crystal  symmetry  system  method  result
Ag3In2  Fddd, orthorhombic  -  r2SCAN  lattice parameter a 3.082 Å; b-axis lattice constant 9.881 Å; c-axis length 26.36 Å; crystal density 9.156 g/cm^3; mean nearest-neighbour distance 2.855 Å; minimum pair distance r_min around Ag sites 2.829 Å
Ti2FeIr2CuGa2  P-4m2  -1.5% biaxial strain in the (001) plane, other dimensions held  PBEsol  mean nearest-neighbour distance 2.565 Å; minimum distance from Ti to its nearest neighbors 2.559 Å; distance from titanium to the furthest atom in its first coordination sphere 2.996 Å